surface dissociation step H2(ad) → 2 H(ad) on molybdenum(321); r2SCAN+rVV10//rev-vdW-DF2 (remark: not checked against measurements); reaction energy with each species adsorbed separately: -1.22 eV
As1 Cu1 Si1 Zr1 (space group #129), r2SCAN structure; r2SCAN with spin–orbit coupling + Boltzmann transport with a constant relaxation time (remark: the same calculation in r2SCAN missed its lab check on Hall coefficients for a constant mean free path; a component's sign depends on the scattering that is assumed; so anisotropic that a polycrystal's value can lie far from the mean); ordinary Hall coefficient for B ∥ a and ωcτ ≪ 1 at 295 K (RH < 0 for electrons): -5.61 ×10⁻¹⁰ m³/C; ordinary weak-field Hall coefficient at 295 K with the field along the c axis (negative for electron-like carriers): 4.14 ×10⁻¹⁰ m³/C; ordinary Hall effect (OHE) coefficient averaged over orientations at 295 K (weak field, negative for electrons): -2.36 ×10⁻¹⁰ m³/C